Simulation summary

Calculations on the (110) surface of DyAu2In (space group Fm-3m) (9.8 Å film) with DFT (PBEsol) yield an electron work function of 3.78 eV.
With r2SCAN meta-GGA, we obtain for silver lanthanum molybdate (space group I4̄) (remark: doubtful) a conduction-band effective mass of 1.60 m_e.
With HSEsol, we obtain for a radium fluoride(110) slab (space group Fm3̄m) (4.5 Å thick layer) a theoretical band gap of 7.10 eV.
With r2SCAN meta-GGA, we obtain for CuTaGe (space group Pnma) an a-axis lattice constant of 6.353 Å, a lattice parameter b of 3.712 Å and a unit cell dimension c of 7.413 Å.
With r2SCAN meta-GGA, we obtain for a neutral Pd interstitial in PdPt₃Zr₂Si₄ (space group P4̄m2) (supercell size: 40 atoms, reference: pure elements) a formation energy of 2.28 eV.
With r2SCAN+rVV10, we obtain for LaPtPd4 (space group Cmmm) a theoretical band gap of 0.00 eV.
With DFT (PBEsol), we obtain for ordered In₂Te₀.₅S₀.₅ (space group C2/m) an electronic density of states near the Fermi level (within about 0.4 eV) of 0.336 states/eV per atom.
With HSE06 hybrid DFT, we obtain for a neutral N vacancy (site 3 of 4) in ordered In₀.₅Al₀.₅N (space group Pmn2₁) (supercell size: 32 atoms, reference: pure elements) a formation energy of 4.42 eV.
With DFT (PBEsol), we obtain for Al substituting for B in NaBH4 (space group P42/nmc) (1 in 8) an energy of substitution of 1.72 eV.
With DFT-LDA, we obtain for an ordered InP₀.₅Sb₀.₅(010) slab (space group Cm) (4.4 Å thick layer) (remark: doubtful: it includes the strain energy of another functional's geometry) a surface formation energy of 0.53 J/m^2.
Calculations on an AlNiPdRh(110) slab (space group F4̄3m) (4.2 Å thick layer) with SevenNet-l3i5 (machine-learned potential) yield a surface formation energy of 1.55 J/m^2.
With r2SCAN meta-GGA, we obtain for In₃AgLa₂ (space group P3m1) a mean atomic volume of 27.9 Å³/atom.
With r2SCAN meta-GGA, we obtain for substitutional Ti on the Nb site (site 3 of 4) in ordered Ta₀.₃₇₅Nb₀.₆₂₅P (space group Amm2) (1 out of 10) a theoretical HOMO-LUMO energy gap ΔEHL of 0.000 eV.
With HISS, we obtain for W₇V₂ (space group P3̄m1) an electronic density of states near the Fermi level (within about 0.4 eV) of 0.327 states/eV per atom.
With LDA+U, we obtain for Ti₄PbCaBa₂O₁₂ (space group Fmm2) a theoretical band gap of 2.71 eV.
Calculations on an AgY₃Mg₂(110) slab (space group P4/mmm) (10.4 Å thick layer) with r2SCAN+SOC yield a theoretical band gap of 0.00 eV.
With HSE06 hybrid DFT, we obtain for a NiScLaP₂(101̄0) slab (space group P6₃mc) (13.8 Å thick layer) an electron work function of 3.28 eV.
With LDA+SOC, we obtain for a 2D form of silicon diselenide (space group P4̄m2) (layer number N = 1) an electron affinity χ of 4.01 eV.
Calculations on the (100) surface of Zn5S4Te (space group I-4) (17.4 Å film) with r2SCAN meta-GGA yield a theoretical band gap of 2.01 eV.
Calculations on Pt₃Fe₂V (space group P4/mmm) with DFT (PBEsol) yield a transverse elastic wave velocity in the polycrystal of 2.864 km s⁻¹ and a Debye temperature from elastic constants of 398.9 K.
Calculations on Na₃TeF (space group Pm3̄m) with r2SCAN meta-GGA (remark: doubtful) yield an optical extinction coefficient at a wavelength of 193 nm of 1.637.
With optPBE-vdW, we obtain for a neutral O vacancy (next to 1 V and 1 W) in W₂NbVO₁₀ (space group P4mm) (supercell size: 28 atoms) (remark: doubtful: the moment doesn't fit the electron count, so bands are partly filled on this k-mesh) a net spin magnetisation per cell of 2.629 Bohr magnetons and a maximum local spin moment of 2.010 Bohr magnetons.
With r2SCAN meta-GGA, we obtain for ordered BaSe₀.₇₅Te₀.₂₅ (space group I4/mmm) a single-crystal elastic constant C44 of 15.10 GPa, a Poisson's ratio (Voigt–Reuss–Hill average) of 0.253, a speed of sound (longitudinal, polycrystalline) of 3.628 km s⁻¹, a transverse elastic wave velocity in the polycrystal of 2.086 km s⁻¹ and a Debye temperature from elastic constants of 204.1 K.
Calculations on an Al₄AgNi₃(112̄0) slab (space group R3m) (4.1 Å thick layer) with r2SCAN meta-GGA (remark: doubtful: the cells may differ in a second way, such as a distortion that only some of them made, so their differences needn't come from the stated change) yield an electron work function of 4.26 eV.